DFT results

| compound | symmetry | functional | volume per atom [Å^3/atom] |
|---|---|---|---|
| CaPd2Cu | I4/mmm | DFT (r2SCAN) | 16.7 |